SevenNet-l3i5 (machine-learned potential) run on PdAu (No. 139) finished: total energy with respect to the P4/nmm-ordered phase = -29.36 meV atom⁻¹
PET-OMAD-S (machine-learned potential) run on Nb2CN (No. 123) finished: total energy with respect to the P4/nmm-ordered phase = 5.089 meV atom⁻¹
GGA-PBE run on ordered AgI0.5Br0.5 (No. 123) finished: total energy with respect to the P4/nmm-ordered phase = 1.768 meV atom⁻¹
r²SCAN run on HfCoNiSi2 (No. 131) (remark: doubtful: it includes the strain energy of another functional's geometry) finished: total energy with respect to the P4/nmm-ordered phase = 4.594 meV atom⁻¹
PBE+D3(BJ) run on ordered CaTe0.5Se0.5 (No. 99), P4mm order with 50% unlike pairs finished: total energy with respect to the P4/nmm-ordered phase = 5.206 meV atom⁻¹
r²SCAN run on YInN2 (No. 44) (remark: doubtful: it includes the strain energy of another functional's geometry) finished: total energy with respect to the P4/nmm-ordered phase = 23.98 meV atom⁻¹
vdW-DF-C09 run on ordered Sn0.5Ge0.5O (No. 99) finished: total energy with respect to the P4/nmm-ordered phase = 4.201 meV atom⁻¹